First-principles data

With PBEsol, we obtain for Ir(111) with Co in a quarter of its top layer (remark: the added element's arrangement is assumed) a work function of 5.50 eV.

With optB88-vdW//rev-vdW-DF2, we obtain for SiH4 adsorbed on the silicon-terminated (112) face of tetragonal MoSi2 already covered with 19.4 molybdenum atoms per square nanometer (in-plane cell area 1.24 nm²) (remark: the same calculation in rev-vdW-DF2 missed its lab check on clean surfaces; the surface itself rearranges; it may split as it lands; it binds differently on the clean surface) a change in adsorption energy from the clean surface (positive if weaker) of -2.08 eV.

Calculations on a C atom (in C5HF6O2, which has no bond to the surface; bonded to 3 F and C; one of 2 alike) of reacted hexafluoroacetylacetone (enol) (split into C5HF6O2 (with no bond to the surface) and H (on N)) on β-Si3N4(0001) (6.0 NH2/nm², 6.0 NH/nm²) (surface coverage 0.67 nm⁻²) with r2SCAN ΔSCF on r2SCAN+rVV10 geometries (remark: its lab check passed, but had no case like this; other products may be lower) yield a core-level C 1s binding energy (from the vacuum level of the adsorbate-free surface, calibrated to one measured line) of 295.96 eV.

Calculations on gaseous RhH2Cl (name: chlorodihydridorhodium) with binary-encounter-Bethe (BEB) theory on Hartree-Fock orbitals with an ωB97M-V threshold (remark: not checked against measurements; Hartree-Fock's electronic state may differ from DFT's; a species has a lower, rearranged form) yield a total electron-impact ionization cross section at 10 eV of 0.113 Å², a total electron-impact ionization cross section at 12 eV of 0.657 Å², a total electron-impact ionization cross section at 15 eV of 1.81 Å², a total electron-impact ionization cross section at 20 eV of 4.14 Å², a total electron-impact ionization cross section at 30 eV of 7.03 Å² and a total electron-impact ionization cross section at 50 eV of 9.28 Å².

With ωB97M-V/SMD//B3LYP-D4, we obtain for the aqueous cleavage of the Sn-O bond of Sn(OH)3-OSn(OH)3 (a cluster model of SnO2) by H3PO4 (3 further explicit waters, etchant at 1 mol/L, a path on which the metal first binds the new group) (remark: this method missed its lab check; the change with temperature is unreliable; rough, as its top isn't a saddle; the metal has fewer neighbors than in many solids, so may react far more easily than its film; the metal may hold too few waters; ωB97M-V's barriers on metals are below measured ones; forms with a further bridge, which can be much lower, were left out) a Gibbs energy barrier at 80 °C (largest rise from the reactants or any minimum reached first) of 50.0 kJ/mol, a log10 of the Eyring rate per bond in s⁻¹ (80 °C, 1 mol/L of etchant) of 5.5, a Gibbs energy barrier at 160 °C (largest rise from the reactants or any minimum reached first) of 51.5 kJ/mol and a log10 of the Eyring rate per bond in s⁻¹ (160 °C, 1 mol/L of etchant) of 6.7.

With ωB97M-V//ωB97X-D3(BJ), we obtain for gaseous Ti(OiPr) (name: isopropoxotitanium) (remark: a ground state's spin is unsure) a Ti 3d share of the orbital emptied by vertical ionization of 60 %, a Ti 4s share of the orbital emptied by vertical ionization of 29 %, a share of the orbital emptied by vertical ionization that lies outside the free atoms' occupied shells of 8 % and a root-mean-square radius of the orbital emptied by vertical ionization of 1.5 Å.

With optB88-vdW//rev-vdW-DF2, we obtain for C2H6 on N/Ti-terminated TiN(100) (remark: the same calculation in rev-vdW-DF2 missed its lab check) an adsorption energy (negative if bound) of -0.33 eV and a formation energy (against CH4(g) and H2(g)) of 0.38 eV.

Calculations on tricarbonyl(1,3-cyclohexadiene)ruthenium adsorbed on a full inhibitor layer of (dimethylamino)trimethylsilane (bound by SiMe3(NMe2) + H* → SiC3H9* + C2H7N; 2.8 per nm²), less one molecule per cell, on a-SiO2 (4.1 OH/nm²) (A = 1.45 nm² per cell) with transition-state theory on optB88-vdW//r2SCAN+rVV10 (remark: not checked against measurements; one patch of a glass that a learned potential made; the slab has a lower form; with estimated vibrations) yield a Arrhenius activation energy of molecular desorption (250 °C) of 0.78 eV, a log10 of the rate constant of molecular desorption in s⁻¹ (150 °C) of 8.7, a log10 of the rate constant of molecular desorption in s⁻¹ (250 °C) of 10.5 and a log10 of the rate constant of molecular desorption in s⁻¹ (350 °C) of 11.7.

Calculations on 1.85 at.% Ga-substituted Ge (Fd-3m, impurity density 8.1×10²⁰ cm⁻³) (regularly spaced neutral dopants, constrained to the pristine r2SCAN cell, no SO coupling, CBM assigned to the L point) with r2SCAN (remark: not checked against measurements) yield a Fermi level below the valence band edge (undoped host with as many holes in jellium) of 0.363 eV.

With LDA, we obtain for Sr-doped α-PbO2-type TiO2 (1 Sr_Ti + 1 V_O per 16 f.u.) (relaxed to zero stress, lowest-energy configuration sampled) (remark: the same calculation in r2SCAN+rVV10 missed its lab check; the rutile cell is partly reconstructed; the rutile cell can't hold a distortion that may lower it; the α-PbO2-type cell is partly reconstructed; these methods wrongly put other TiO2 phases below rutile; the α-PbO2-type cell's phonons weren't tested) an energy relative to the rutile phase of -65.5 meV per formula unit.

Calculations on C6H6 on the (321) surface of molybdenum with detailed balance with unit sticking on optB88-vdW//rev-vdW-DF2 (remark: the same calculation in rev-vdW-DF2 missed its lab check on binding energies) yield a log10 of the desorption rate constant in s⁻¹ (200 °C) of -7.6, a log10 of the desorption rate constant in s⁻¹ (300 °C) of -3.3 and a log10 of the desorption rate constant in s⁻¹ (400 °C) of -0.4.

Calculations on the (13 -9 -4 1)/(-12 5 7 9) asymmetric grain boundary (72°) in hcp Ru with r2SCAN yield an excess volume per area of 0.28 Å and a shortest Ru-Ru distance of 2.37 Å.

Calculations on a nearest-neighbor Hf_In–O_i pair in InGaZnO4 (P2/m) (Ga and Zn ordered in rows, charge 0, spin 1/2, on the In site with 6 O at a mean 2.19 Å, about Cs symmetry, nucleus: Zn with 6 O at 2.02 to 2.26 Å, 2.07 Å from the atom with the most spin) with PBEsol on HSE06 geometries (remark: this charge is never the stable one; the isotropic part lacks core polarization) yield an isotropic ⁶⁷Zn hyperfine coupling a of -15.8 MHz and an axial ⁶⁷Zn hyperfine coupling b (A∥ = a + 2b) of 0.79 MHz.

Calculations on a Ga atom (with a share of the trapped electrons; neighbours O at 1.84, 1.88 and 1.92 Å; nearest metal In at 2.65 Å; 4.57 Å from the defect) at interstitial H (charge -1; as a hydroxyl; nearest metals Ga at 2.4 Å, Zn at 2.5 Å, Zn at 2.5 Å, Zn at 2.7 Å and Ga at 2.7 Å) in a-InGaZnO (In:Ga:Zn = 1:3:2) with HSE06 ΔSCF on r2SCAN geometries (remark: not checked against measurements; a learned potential made the glass; metals trap two of the electrons, and in HSE06 such forms are almost never as stable as charge +1; includes a lasting rearrangement of the glass; without the cell's charged background, about 0.2 eV higher per unit of positive charge) yield a core-level Ga 2p binding-energy shift (relative to its element's mean in the defect-free film) of -0.38 eV.

With ωB97X-D3(BJ), we obtain for the ligand-exchange pathway from HfI4 + Si2H6 to HfHI3 + SiH3SiH2I in the gas phase an activation entropy at 298 K and 1 bar (from separated reactants, singlet path) of -159.4 J/(mol K) and a zero-point contribution to the activation enthalpy (from separated reactants, singlet path) of 6.5 kJ/mol.

Calculations on an Al atom (bonded to 3 Cl, and to Co of the surface) of intact adsorbed AlCl3 on Si-terminated bare CoSi2(111) surface (outermost trilayer Si-Co-Si) (surface coverage 0.91 nm⁻²) with r2SCAN ΔSCF on r2SCAN+rVV10 geometries (remark: its lab check passed, but had no case like this; its calibration, in a metal, may not carry over) yield a core-level Al 2p3/2 binding energy (from the Fermi level, calibrated to one measured line) of 74.14 eV.